First-principles data

Crystal & Space group & Case & Functional & Remark & Result \\
\hline
TiAl (titanium monoaluminide) & P4/mmm & free-standing 3.05 nm thick (001) film, indices of the four-atom cell, 15 atomic layers, both faces Al-terminated & PBEsol on rescaled r²SCAN geometries & not checked against measurements & E − E$_{bulk}$ per atom (0 K, μ of excess atoms set to that of metallic Al) 0.091 eV/atom; surface energy per nominal area at 0 K (excess atoms referenced to Al metal) 1.40 J/m^2 \\
RhSi (rhodium monosilicide) & P2$_{1}$3 & free-standing 1.04 nm diameter [111] nanowire, 54 atoms per repeat, as Rh27Si27 & RPBE on rescaled r²SCAN geometries & not checked against measurements; partly reconstructed from the ideal cut & energy ΔE above the bulk crystalline phase (T = 0 K) 0.522 eV/atom; (E − E$_{bulk}$)/A at 0 K (A the nominal surface area) 1.66 J/m^2 \\
RuSi (ruthenium monosilicide) & Pm$\bar{3}$m & free-standing 0.56 nm diameter [111] nanowire, 10 atoms per repeat, as Ru5Si5 & RPBE on rescaled r²SCAN geometries & not checked against measurements & energy ΔE above the bulk crystalline phase (T = 0 K) 1.126 eV/atom; (E − E$_{bulk}$)/A at 0 K (A the nominal surface area) 1.99 J/m^2 \\
Co (cobalt metal) & P6$_{3}$/mmc & free-standing 1.06 nm thick (10-10) film, 10 atomic layers, both faces Co-terminated and cut 0.71 Å above the next layer & r²SCAN on rescaled PBEsol geometries & not checked against measurements & energy ΔE above the bulk crystalline phase (T = 0 K) 0.289 eV/atom; (E − E$_{bulk}$)/A at 0 K (A the nominal surface area) 2.34 J/m^2 \\
RhAl & Pm-3m & free-standing 1.89 nm thick (110) film, 9 atomic layers & r2SCAN & not checked against measurements & energy ΔE above the bulk crystalline phase (T = 0 K) 0.171 eV/atom; (E − E$_{bulk}$)/A at 0 K (A the nominal surface area) 1.97 J/m^2 \\
AlPt & P2$_{1}$3 & free-standing 1.69 nm thick (111) film, 24 atomic layers, unlike faces with the top one Pt-terminated and cut 0.87 Å above the next Al layer & RPBE on rescaled r²SCAN geometries & not checked against measurements & energy ΔE above the bulk crystalline phase (T = 0 K) 0.183 eV/atom; (E − E$_{bulk}$)/A at 0 K (A the nominal surface area) 1.67 J/m^2 \\
Mo (molybdenum) & Im$\bar{3}$m & free-standing 0.18 nm thick (111) film, 2 atomic layers & PBEsol on rescaled r²SCAN geometries & not checked against measurements & energy ΔE above the bulk crystalline phase (T = 0 K) 3.866 eV/atom; (E − E$_{bulk}$)/A at 0 K (A the nominal surface area) 3.65 J/m^2 \\
Pt (platinum) & Fm$\bar{3}$m & free-standing 0.44 nm diameter [100] nanowire, 4 atoms per repeat & PBEsol & not checked against measurements & energy ΔE above the bulk crystalline phase (T = 0 K) 2.306 eV/atom; (E − E$_{bulk}$)/A at 0 K (A the nominal surface area) 2.72 J/m^2 \\
CuAl2 & I4/mcm & free-standing 0.8 nm diameter [110] nanowire, 30 atoms per repeat, as Al20Cu10 & RPBE on rescaled r²SCAN geometries & not checked against measurements & energy ΔE above the bulk crystalline phase (T = 0 K) 0.523 eV/atom; (E − E$_{bulk}$)/A at 0 K (A the nominal surface area) 1.13 J/m^2 \\
NiAl (nickel monoaluminide) & Pm$\bar{3}$m & free-standing 0.56 nm diameter [100] nanowire, 6 atoms per repeat, as Al3Ni3 & RPBE on rescaled r²SCAN geometries & not checked against measurements & energy ΔE above the bulk crystalline phase (T = 0 K) 1.045 eV/atom; (E − E$_{bulk}$)/A at 0 K (A the nominal surface area) 1.92 J/m^2 \\
Rh (metallic rhodium) & Fm$\bar{3}$m & free-standing 1.32 nm thick (111) film, 6 atomic layers & r2SCAN & not checked against measurements; magnetic here, unlike the bulk, perhaps spuriously & energy ΔE above the bulk crystalline phase (T = 0 K) 0.289 eV/atom; (E − E$_{bulk}$)/A at 0 K (A the nominal surface area) 2.21 J/m^2 \\
Cu (copper) & Fm$\bar{3}$m & free-standing 1.24 nm thick (111) film, 6 atomic layers & r2SCAN & not checked against measurements & energy ΔE above the bulk crystalline phase (T = 0 K) 0.177 eV/atom; (E − E$_{bulk}$)/A at 0 K (A the nominal surface area) 1.54 J/m^2 \\
NbSi$_{2}$ (niobium disilicide) & P6$_{2}$22 & free-standing 0.37 nm thick (10-10) film, 5 atomic layers, both faces Si-terminated and cut 0.66 Å above the next Si layer & PBEsol on rescaled r²SCAN geometries & not checked against measurements & energy per atom relative to the bulk crystal at 0 K (excess atoms referenced to diamond-structure Si) 0.871 eV/atom; surface energy per nominal area at 0 K (excess atoms referenced to diamond-cubic Si) 1.78 J/m^2 \\
ZrN (zirconium(III) nitride) & Fm$\bar{3}$m & free-standing 0.81 nm diameter [110] nanowire, 14 atoms per repeat, as Zr7N7 & PBEsol on rescaled r²SCAN geometries & not checked against measurements & energy ΔE above the bulk crystalline phase (T = 0 K) 0.978 eV/atom; (E − E$_{bulk}$)/A at 0 K (A the nominal surface area) 2.69 J/m^2 \\
Al$_{3}$Sc (scandium trialuminide) & Pm$\bar{3}$m & free-standing 1.3 nm diameter [100] nanowire, 32 atoms per repeat, as Al24Sc8 & PBEsol on rescaled r²SCAN geometries & not checked against measurements & energy ΔE above the bulk crystalline phase (T = 0 K) 0.560 eV/atom; (E − E$_{bulk}$)/A at 0 K (A the nominal surface area) 1.73 J/m^2 \\
Ag & Fm-3m & free-standing 0.87 nm diameter [100] nanowire, 14 atoms per repeat & r2SCAN & not checked against measurements & energy ΔE above the bulk crystalline phase (T = 0 K) 0.578 eV/atom; (E − E$_{bulk}$)/A at 0 K (A the nominal surface area) 1.16 J/m^2 \\
MoSi2 & I4/mmm & free-standing 1.78 nm thick (101) film, 18 atomic layers, both faces Si-terminated and cut 0.99 Å above the next Mo layer & r2SCAN & not checked against measurements & energy ΔE above the bulk crystalline phase (T = 0 K) 0.219 eV/atom; (E − E$_{bulk}$)/A at 0 K (A the nominal surface area) 2.33 J/m^2 \\
CoSi$_{2}$ (cobalt disilicide) & Fm$\bar{3}$m & free-standing 1.01 nm diameter [110] nanowire, 24 atoms per repeat, as Co8Si16 & PBEsol on rescaled r²SCAN geometries & not checked against measurements; run without spin, though it may be magnetic & energy ΔE above the bulk crystalline phase (T = 0 K) 0.639 eV/atom; (E − E$_{bulk}$)/A at 0 K (A the nominal surface area) 2.06 J/m^2 \\
TiSi$_{2}$ (titanium disilicide) & Fddd & free-standing 0.56 nm diameter [001] nanowire, with a the shortest axis and c the longest, 15 atoms per repeat, as Ti5Si10 & PBEsol on rescaled r²SCAN geometries & not checked against measurements; partly reconstructed from the ideal cut & energy ΔE above the bulk crystalline phase (T = 0 K) 1.203 eV/atom; (E − E$_{bulk}$)/A at 0 K (A the nominal surface area) 1.95 J/m^2 \\
Ru (elemental ruthenium) & P6$_{3}$/mmc & free-standing 0.61 nm diameter [10-10] nanowire, 10 atoms per repeat & r2SCAN & not checked against measurements; magnetic here, unlike the bulk, perhaps spuriously & energy ΔE above the bulk crystalline phase (T = 0 K) 1.866 eV/atom; (E − E$_{bulk}$)/A at 0 K (A the nominal surface area) 3.34 J/m^2 \\
NiSi (nickel monosilicide) & Pnma & free-standing 0.17 nm thick (010) film, 1 atomic layer & r2SCAN & not checked against measurements; as cut, the layer is separate chains rather than a bonded sheet; partly reconstructed from the ideal cut & energy ΔE above the bulk crystalline phase (T = 0 K) 1.935 eV/atom; (E − E$_{bulk}$)/A at 0 K (A the nominal surface area) 2.18 J/m^2 \\
TaAs (tantalum monoarsenide) & I4$_{1}$md & free-standing 1.76 nm thick (001) film, 12 atomic layers, unlike faces with the top one Ta-terminated & PBEsol on rescaled r²SCAN geometries & not checked against measurements & energy ΔE above the bulk crystalline phase (T = 0 K) 0.292 eV/atom; (E − E$_{bulk}$)/A at 0 K (A the nominal surface area) 2.40 J/m^2 \\
Ir & Fm-3m & free-standing 3 nm thick (110) film, 22 atomic layers & r2SCAN & not checked against measurements & energy ΔE above the bulk crystalline phase (T = 0 K) 0.186 eV/atom; (E − E$_{bulk}$)/A at 0 K (A the nominal surface area) 3.12 J/m^2 \\
CoSi (cobalt monosilicide) & P2$_{1}$3 & free-standing 0.66 nm thick (100) film, 12 atomic layers, both faces Co/Si-terminated and cut 0.87 Å above the next Co/Si layer & RPBE on rescaled r²SCAN geometries & not checked against measurements & energy ΔE above the bulk crystalline phase (T = 0 K) 0.356 eV/atom; (E − E$_{bulk}$)/A at 0 K (A the nominal surface area) 1.72 J/m^2 \\
IrAl & Pm-3m & free-standing 1.33 nm diameter [111] nanowire, 54 atoms per repeat, as Al27Ir27 & RPBE on rescaled r²SCAN geometries & not checked against measurements & energy ΔE above the bulk crystalline phase (T = 0 K) 0.528 eV/atom; (E − E$_{bulk}$)/A at 0 K (A the nominal surface area) 2.05 J/m^2 \\
Mo2N & I41/amd & free-standing 0.43 nm thick (100) film, 2 atomic layers & r2SCAN & not checked against measurements & energy ΔE above the bulk crystalline phase (T = 0 K) 0.686 eV/atom; (E − E$_{bulk}$)/A at 0 K (A the nominal surface area) 1.96 J/m^2 \\
RuAl (ruthenium monoaluminide) & Pm$\bar{3}$m & free-standing 0.96 nm diameter [111] nanowire, 28 atoms per repeat, as Al14Ru14 & RPBE on rescaled r²SCAN geometries & not checked against measurements & energy ΔE above the bulk crystalline phase (T = 0 K) 0.807 eV/atom; (E − E$_{bulk}$)/A at 0 K (A the nominal surface area) 2.27 J/m^2 \\
W (wolfram) & Im$\bar{3}$m & free-standing 1.04 nm diameter [110] nanowire, 24 atoms per repeat & r2SCAN & not checked against measurements; magnetic here, unlike the bulk, perhaps spuriously & energy ΔE above the bulk crystalline phase (T = 0 K) 1.490 eV/atom; (E − E$_{bulk}$)/A at 0 K (A the nominal surface area) 3.90 J/m^2 \\
NbP (niobium monophosphide) & I4$_{1}$md & free-standing 0.66 nm thick (112) film, 6 atomic layers, unlike faces with the top one Nb-terminated & RPBE on rescaled r²SCAN geometries & not checked against measurements & energy ΔE above the bulk crystalline phase (T = 0 K) 0.585 eV/atom; (E − E$_{bulk}$)/A at 0 K (A the nominal surface area) 1.90 J/m^2 \\
Au & Fm-3m & free-standing 1.56 nm diameter [100] nanowire, 45 atoms per repeat & PBEsol on rescaled r²SCAN geometries & not checked against measurements & energy ΔE above the bulk crystalline phase (T = 0 K) 0.358 eV/atom; (E − E$_{bulk}$)/A at 0 K (A the nominal surface area) 1.30 J/m^2 \\
WC (tungsten monocarbide) & P$\bar{6}$m2 & free-standing 0.97 nm diameter [10-10] nanowire, 36 atoms per repeat, as W18C18 & r2SCAN & not checked against measurements & energy ΔE above the bulk crystalline phase (T = 0 K) 1.228 eV/atom; (E − E$_{bulk}$)/A at 0 K (A the nominal surface area) 4.58 J/m^2 \\
Nb (columbium) & Im$\bar{3}$m & free-standing 0.75 nm diameter [111] nanowire, 7 atoms per repeat & RPBE on rescaled r²SCAN geometries & not checked against measurements & energy ΔE above the bulk crystalline phase (T = 0 K) 1.288 eV/atom; (E − E$_{bulk}$)/A at 0 K (A the nominal surface area) 2.10 J/m^2 \\